We ran GGA-PBEsol on the (100) surface of polar orthorhombic HfO2 [Pca21] (d_slab = 7.8 Å) (remark: doubtful) and found that its minimum interatomic distance is 1.969 angstrom.

We ran GGA-PBEsol on the (001) surface of clinoenstatite-type GeMgO3 (d_slab = 10.2 Å) (remark: doubtful) and found that its minimum interatomic distance is 1.721 angstrom.

When AlO4P [P21] is calculated with GGA-PBEsol, the minimum interatomic distance is 1.527 angstrom.

We ran GGA-PBEsol on MnReGe2 (manganese rhenium germanide) [P21] and found that its minimum interatomic distance is 2.384 angstrom.

When AlPb intermetallic [C2/m] is calculated with GGA-PBEsol, the minimum interatomic distance is 2.798 angstrom.

We ran GGA-PBEsol on CsInSe3 (cesium indium selenide) [P21/c] and found that its minimum interatomic distance is 2.413 angstrom.

We ran GGA-PBEsol on ScAlN2 (scandium aluminum nitride) [C2/m] and found that its minimum interatomic distance is 2.056 angstrom.

When CoNiAl2 intermetallic [P21] is calculated with GGA-PBE, the minimum interatomic distance is 2.389 angstrom.

When GeNi2Si [P21] is calculated with GGA-PBE, the minimum interatomic distance is 2.349 angstrom.

When Nb2WMo2 intermetallic [C2/m] is calculated with GGA-PBEsol, the minimum interatomic distance is 2.689 angstrom.

When Pb5Se2Te3 [C2/m] is calculated with GGA-PBEsol, the minimum interatomic distance is 3.035 angstrom.

When M-O4TaY [C2/c] is calculated with GGA-PBE, the minimum interatomic distance is 1.878 angstrom.

When Pb6S5Se [C2/m] is calculated with GGA-PBE, the minimum interatomic distance is 2.980 angstrom.

When monoclinic CoGe [C2/m] is calculated with DFT-LDA, the minimum interatomic distance is 2.324 angstrom.

When V2TaMoC4 (vanadium tantalum molybdenum carbide) [C2/m] is calculated with GGA-PBEsol, the minimum interatomic distance is 2.038 angstrom.

When Co5Ni intermetallic [P2/m] is calculated with GGA-PBEsol, the minimum interatomic distance is 2.432 angstrom.

When CuP2 [P21/c] is calculated with r2SCAN meta-GGA, the minimum interatomic distance is 2.197 angstrom.

We ran GGA-PBEsol on CCl2N2Sr2 [C2/m] and found that its minimum interatomic distance is 1.236 angstrom.

When BaSrMg2 intermetallic [Cm] is calculated with GGA-PBE, the minimum interatomic distance is 3.122 angstrom.

When Cd3SSe3Zn [Cm] is calculated with GGA-PBEsol, the minimum interatomic distance is 2.421 angstrom.

We ran GGA-PBEsol on MgHg2Zn3O6 (magnesium mercury zinc oxide) [C2] and found that its minimum interatomic distance is 1.975 angstrom.

We ran GGA-PBEsol on SrHfRu4Si4 (strontium hafnium ruthenium silicide) [C2/m] and found that its minimum interatomic distance is 2.303 angstrom.

We ran GGA-PBEsol on TiTaSi4 (titanium tantalum silicide) [P2/c] and found that its minimum interatomic distance is 2.494 angstrom.

We ran GGA-PBEsol on LaYO3 (lanthanum yttrium oxide) [P21/m] and found that its minimum interatomic distance is 2.215 angstrom.

When TiWGa6 intermetallic [C2/m] is calculated with GGA-PBE, the minimum interatomic distance is 2.676 angstrom.

We ran DFT-LDA on O2Ti(B) [C2/m] and found that its minimum interatomic distance is 1.754 angstrom.

When Ga3Al2AsSb4 [Cm] is calculated with GGA-PBEsol, the minimum interatomic distance is 2.471 angstrom.

When As4Ga5Sb [Cm] is calculated with GGA-PBEsol, the minimum interatomic distance is 2.447 angstrom.

When Pt5PdSi3 (platinum palladium silicide) [C2] is calculated with GGA-PBE, the minimum interatomic distance is 2.480 angstrom.

We ran GGA-PBEsol on Mn2Cu3 intermetallic [C2/m] and found that its minimum interatomic distance is 2.530 angstrom.

When AlBN2 [Cm] is calculated with GGA-PBE, the minimum interatomic distance is 1.502 angstrom.

We ran GGA-PBEsol on SnGe (tin germanide) [C2/m] and found that its minimum interatomic distance is 2.651 angstrom.